Computed values

V_O with added N near the a-HfO2/a-In3GaZn2O8 interface, at a depth of 0.0 Å in amorphous HfO2 from interface 2
functional: hybrid DFT (HSE06)
remark: one site in one model; this method missed its lab check
isotropic part of the 14N hyperfine tensor at the atom with the largest spin, charge state +4: 27.9 MHz

gaseous ZrH2F, name: fluorodihydridozirconium
functional: CCSD(T)//ωB97X-D3(BJ)
remark: not checked against measurements
vertical ionisation energy (VIE): 7.83 eV
adiabatic ionization energy (AIE): 7.52 eV

the aqueous cleavage of the Si-O bond of Si(OH)3-OB(OH)2 (a cluster model of borosilicate glass) by water (helped by H3PO4), 3 further explicit waters, etchant at 1 mol/L, an alternative to the lowest path found, associative path
functional: LC-ωPBE-D3(BJ)/SMD//B3LYP-D4
remark: this method missed its lab check
activation free energy at 25 °C (largest rise from the reactants or any earlier minimum): 76.2 kJ/mol

Al-doped HfO2/SiO2/Si(001), model's only Hf atom bonded to eight O in the amorphous HfO2 in a stack
functional: PBEsol on HSE06 geometries
remark: atoms' shifts narrowly missed their lab check; one small model of the interface; the frozen core made Hf's shifts 21% too large in test molecules
Hf 4f binding energy shift in the initial-state approximation, relative to the average binding energy in the interior of the amorphous HfO2: 0.25 eV

CH3CH(CH3)NCCH2(ads) on NiSi2(111) with Si termination
functional: rev-vdW-DF2
remark: this method missed its lab check on binding energies
ΔG of adsorption at 200 °C and a pressure of 10 Pa, harmonic adsorbate model: -0.72 eV
ΔG of adsorption at 300 °C and a pressure of 10 Pa, harmonic adsorbate model: -0.41 eV
ΔG of adsorption at 400 °C and a pressure of 10 Pa, harmonic adsorbate model: -0.11 eV

cubic Al3Sc (Pm-3m, #221), substrate-free layer, 0.71 nm thick, parallel to the (111) plane, 3-atomic-layer slab, ordered N adsorption on the top side at a coverage of 3.5 × 10¹⁴ atoms/cm²
functional: PBEsol on rescaled r²SCAN geometries
remark: not checked against measurements
adsorption energy per N atom relative to ½ N2 (negative = bound, no ZPE): -1.30 eV

B substituting for Si at the Σ9 (221)[1-10] symmetric tilt grain boundary in fluorite CoSi2, one solute atom per 1.27 nm²
functional: DFT (r2SCAN)
remark: not checked against measurements
segregation energy at the most stable site, relative to a substitutional site in bulk CoSi2 (negative = favorable segregation): -1.17 eV

disordered RuO2 layer on Ru(0001), with 3.8 OH per nm² (a model of ruthenium's native oxide), reaction MoF6 → MoF5* + F*, 1.57 nm² cell
functional: r²SCAN+rVV10
remark: a structure isn't fully relaxed; one patch of a glass that a learned potential made; the saddle may be that of another motion
d_TS(Mo–F) of the bond cleaved in the reaction: 2.94 Å
lower bound on the imaginary frequency along the reaction coordinate at the transition state: 30 1/cm

ZrCl4/a-SiO2 with 4.1 surface OH groups per nm², non-dissociative adsorption, θ = 0.69 nm⁻²
functional: rev-vdW-DF2//r²SCAN+rVV10
remark: the same calculation in r2SCAN+rVV10 missed its lab check; distant slab atoms move, so it may depend on the cell's size; one small patch, and a learned potential made the glass; the surface is metastable, as it has a lower form
ΔE_ads (negative means binding): -1.00 eV

Mo(cyclo[CCHCHCHCH]) adsorbed on Mo/N-terminated β-Mo2N(001)
functional: rev-vdW-DF2
remark: this method missed its lab check
formation energy (reference species: Mo(s), CH4(g), H2(g)): 5.57 eV

cubic InAs (F-43m, #216), coherent (111) twin boundary, rotational twin, ε_xx = ε_yy = +2% (x, y in the twin plane)
functional: DFT (r2SCAN)
normal displacement across the fault (positive for expansion): 0.011 Å
fault-induced potential step ΔV (electron potential energy), crossing towards the cation face: 0.021 eV

adsorbed HCOOH on Ir(211)
functional: RPBE//rev-vdW-DF2
remark: the same calculation in rev-vdW-DF2 missed its lab check on binding energies
ΔG of adsorption at 200 °C and a pressure of 10 Pa, harmonic adsorbate model: 0.74 eV
ΔG of adsorption at 300 °C and a pressure of 10 Pa, harmonic adsorbate model: 0.99 eV
ΔG of adsorption at 400 °C and a pressure of 10 Pa, harmonic adsorbate model: 1.23 eV

the reaction HCOOH* + Br* → HCOO* + HBr* on Mo(110)
functional: RPBE//rev-vdW-DF2
remark: not checked against measurements
ΔE of reaction with adsorbates at infinite separation: 1.42 eV

Mn at the coincidence-site interface formed by Cu(111) and wurtzite-type AlN(0001) with Al termination, areal solute density 1/0.72 nm⁻², commensurate 13:9 surface cells, θ = 13.9°, ε(AlN) = -2.2%, -2.2%
functional: DFT (r2SCAN)
remark: not checked against measurements; an idealized interface, with no sites tried inside the AlN; the host has moments that may be an artifact; the conductor would break within itself first
free-surface segregation energy in copper, solute on the Cu fracture surface, referenced to a bulk substitutional site (negative if bound): -0.11 eV

Si(100)-(2×1) with Cl-Si-Si-Cl surface dimers (one Cl per dimer atom), reaction Cl* + aniline → NHPh* + HCl, supercell area of 1.18 nm²
functional: rev-vdW-DF2//r²SCAN+rVV10
remark: not checked against measurements
final-state energy with products adsorbed, relative to reactants at infinite separation: 0.14 eV
reaction energy from the separated reactants to the separated products: 0.34 eV
reaction energy for desorption of the gaseous product: 0.20 eV

non-crystalline In-Ga oxide of metal composition In:Ga = 1:5, Ga atom (neighbours O at 1.84, 1.86, 1.87 and 1.88 Å; nearest metal Ga at 3.09 Å; 3.85 Å from the defect) at an O vacancy (charge +1; the missing O was bonded to 3 Ga; nearest metals Ga at 1.7 Å, Ga at 2.7 Å, Ga at 2.7 Å, Ga at 3.2 Å and Ga at 3.3 Å)
functional: DFT (r2SCAN)
remark: a learned potential made the glass; this form is never the stable one in HSE06
integrated s spin density within the atom's PAW sphere: 0.002 electrons
p-electron spin moment of the atom within its PAW sphere: 0.001 electrons
d-orbital spin population in the atom's PAW sphere: 0.000 electrons

cyclo-CH2CH2CH2CHCH adsorbed on Ru(10-15)
functional: rev-vdW-DF2
minimum adsorbate–surface C–Ru distance: 2.11 Å
minimum adsorbate–surface H–Ru distance: 1.95 Å
maximum C–C bond distance in the adsorbate: 1.54 Å
adsorbate C–H bond length: 1.17 Å

W–O bond cleavage in WO2(OH)-OWO2OH (a cluster model of WO3) by HF in aqueous solution, 1 M etchant, 3 extra explicit solvent waters, competing path to the lowest found, bond from metal to incoming group forms first
functional: PBE0-D3(BJ)/SMD//B3LYP-D4
remark: this method missed its lab check; the metal has fewer neighbors than in many solids, so may react far more easily than its film; the metal may hold too few waters; ωB97M-V's barriers on metals are below measured ones; forms with a further bridge, which can be much lower, were left out
activation free energy at 25 °C (largest rise from the reactants or any earlier minimum): 54.2 kJ/mol

gas-phase dissociative ionization e⁻ + HfBr(NMe2) → Hf(NMe2) + Br⁺ + 2 e⁻
functional: B2GP-PLYP-D3(BJ)//ωB97X-D3(BJ)
remark: not checked against measurements; includes a large, rough spin-orbit shift; the spin-orbit correction may lower a closed shell slightly too much
0 K thermochemical limit for the reaction: 16.31 eV

prereaction complex for the ligand exchange AlH(CH3)2(g) + SiH2Cl2(g) → Al(CH3)2Cl(g) + SiH3Cl(g), S = 0
functional: ωB97X-D3(BJ)
entropy with respect to the infinitely separated reactants (298 K, 1 bar): -151.3 J/(mol K)
Hirshfeld fragment charge (first reactant): -0.13 e

amorphous SiO2 network averaging 1/6 OH group per Si atom (model stoichiometry Si36O75H6), one HF molecule, lowest-energy solute site in one amorphous cell, centred 2.55 Å from the nearest atom of the solute-free host, minimum solute–host separation r(H–O) = 1.59 Å
functional: PBE0-D3(BJ) on r²SCAN+rVV10 geometries
remark: not checked against measurements; the glass is a bond-switching model
solution energy (relative to the free gas, negative if bound): -0.55 eV

the gas-phase dissociative electron attachment e⁻ + HfH3Cl → HfH2Cl + H⁻
functional: CCSD(T)//ωB97X-D3(BJ)
remark: not checked against measurements
0 K thermochemical limit for the reaction: 2.62 eV

amorphous InGaZnO4, Zn atom (bonded to 4 O; to 5 O without the defect; 2.58 Å from the defect) at an O vacancy (charge +2; the missing O was bonded to 2 Ga and 1 Zn; nearest metals Ga at 2.3 Å, Zn at 2.6 Å, Ga at 3.0 Å, Ga at 3.4 Å and Zn at 3.4 Å)
functional: DFT (r2SCAN)
remark: not checked against measurements; a learned potential made the glass; without the cell's charged background, about 0.2 eV higher per unit of positive charge; with the core hole its sign may differ
initial-state contribution to the Zn 1s binding energy shift from the average over Zn atoms in the defect-free film: 0.47 eV
Zn 1s binding energy shift in the initial-state approximation, relative to the same atom without the defect: 0.42 eV

polar orthorhombic Hf0.5Zr0.5O2 (space group 29) with a cation-site Ti fraction of 12.5%, (111) layer strained biaxially by 0%, random alloy modelled by a single Hf14Zr14Ti4O64 SQS, no domain walls, long axis as 1 and polarization direction as 3, fluorite taken as the nonpolar reference
functional: DFT (LDA)
remark: not checked against measurements
piezoelectric modulus e33: -1.88 C/m²
piezoelectric modulus e31: -2.10 C/m²
piezoelectric modulus e32: -1.93 C/m²
piezoelectric modulus e15: -0.39 C/m²
piezoelectric modulus e24: 0.85 C/m²